DFT results

compound & symmetry & method & remark & energy of mixing from Zr2Co2Li and Zr2Co2Ni in the Immm structure [meV/atom] \\
\hline
Ni2LiCo6Zr6 & Immm & SOGGA & doubtful: it includes the strain energy of another functional's geometry & -0.156 \\
NiLi2Co6Zr6 & Immm & SOGGA & doubtful: it includes the strain energy of another functional's geometry & -1.391 \\